Simulation summary

Within revTPSS, TiCo<sub>2</sub>Si<sub>6</sub> (space group P-3m1) (-2% isotropic strain within the (11-20) plane) is found to have an electronic density of states near the Fermi level (within about 0.2 eV) of 0.354 states/eV per atom.

Within MS-PBEl, NbSnPtS<sub>6</sub> (space group P3m1) ([1-100]–[11-20] shear strain: +1.12%) is found to have an electronic density of states near the Fermi level (within about 0.2 eV) of 0.255 states/eV per atom.

Within DFT (LDA), TaFeNi2 (space group P4/mmm) is found to have an electronic density of states near the Fermi level (within about 0.2 eV) of 0.979 states/eV per atom, an average band velocity magnitude at E<sub>F</sub> of 1.863 10⁵ m/s, a spin polarization near the Fermi level of -57.41 % and a largest local spin magnetic moment μ<sub>spin</sub> of 0.656 Bohr magnetons.

Ti<sub>5</sub>VAlC<sub>3</sub> (space group R3m) was studied in BEEF-vdW, where its electronic density of states near the Fermi level (within about 0.2 eV) equals 0.627 states/eV per atom and its largest local spin magnetic moment μ<sub>spin</sub> equals 0.083 Bohr magnetons.